Calculated properties

Compound  Symmetry  System  Functional  Remark  Highest-frequency Γ mode without LO–TO splitting [cm^-1]
SnPt2SSe5  P3m1  -  optB88-vdW  without LO-TO splitting  296
Sr3YO  Pm-3m  -  SevenNet-l3i5 (machine-learned potential)  without LO-TO splitting  132
Sn4SiGe3  Cm  -0.5% uniaxial strain along [001]  r2SCAN  without LO-TO splitting  357
InGa3SbAs3  Amm2  -  PBEsol  without LO-TO splitting  248
Nb2FeMn  Fm-3m  -  LDA  without LO-TO splitting  240
YScP2  R-3m  -  PET-OMAD-S (machine-learned potential)  without LO-TO splitting  325
Mg5ZnTe6  P-31m  -1% uniaxial strain along [0001]  r2SCAN  without LO-TO splitting  296
PtPbBiO6  P312  +2.4% biaxial strain in the (0001) plane, other dimensions held  r2SCAN  without LO-TO splitting  546
CaSrSTe  R3m  -  PET-MAD-S 1.6 (machine-learned potential)  without LO-TO splitting  222
MnPt3Ga2  P-3m1  -  HSE06  not the ground state; without LO-TO splitting  216
Ga2Se2Te  R-3m  -  rVV10  without LO-TO splitting  213
Ga4Al3P3Sb4  R3m  +4.5% shear strain between [0001] and [1-100]  r2SCAN  without LO-TO splitting  434
CoPt8  I4/mmm  at 10 GPa  PET-OMat-S (machine-learned potential)  without LO-TO splitting  190
Zr3GeO8  I-42m  +2% biaxial strain in the (110) plane  r2SCAN  without LO-TO splitting  758
MgZn2Cl6  C2/m  on the lattice of MgCd2Cl6  r²SCAN+D3(BJ)  without LO-TO splitting  299
Ca2AgO6I  R3  -  PBEsol  without LO-TO splitting  661